Computed values

GGA-PBE run on CrZrN2 in P4/mmm, No. 123 finished: volume = 10.9 Å³ per atom